Computed values

Within r2SCAN meta-GGA, monoclinic Sr₂Mg₃Au₂ intermetallic (C2/m, No. 12) is found to have an average volume of strontium atoms by Bader partitioning of 22.1 Å^3, an average volume of magnesium atoms by Bader partitioning of 14.6 Å^3 and an average volume of gold atoms by Bader partitioning of 48.1 Å^3.
cubic Nb₆SbTe (Pm3̄, No. 200) was studied in r2SCAN meta-GGA, where its niobium 4d occupation number per atom equals 4.4, its barycentre of the filled part of the Nb 4d band referenced to the Fermi energy equals -2.20 eV, its antimony 5s occupation number per atom equals 1.3, its barycentre of the filled part of the Sb 5s band referenced to the Fermi energy equals -10.98 eV, its antimony 5p occupation number per atom equals 3.3 and its barycentre of the filled part of the Sb 5p band referenced to the Fermi energy equals -4.51 eV.